C in R-3m, +3.6% uniaxial strain along [0001], other dimensions held
functional: rVV10
strain-induced change in total energy: 0.997 meV per atom
uniaxial stress (+ tensile, − compressive): 1.400 GPa

Ag2ScBO4 in #82, +1.2% shear, axes [100] and [001]
functional: DFT (PBEsol)
strain-induced change in total energy: 0.021 meV per atom
shear stress σ_s: 0.057 GPa